With PBEsol ΔSCF on r2SCAN geometries, we obtain for a P$_{\mathrm{Al}}$ center in wurtzite aluminum nitride [P6$_3$mc] (charge -2, atom: Al with 5 N at 1.93 to 2.07 Å, 4.6 Å from the defect) (remark: such values missed their lab check, which had only other elements) a change in aluminum 2p binding energy from its perfect-crystal value of -0.95 eV.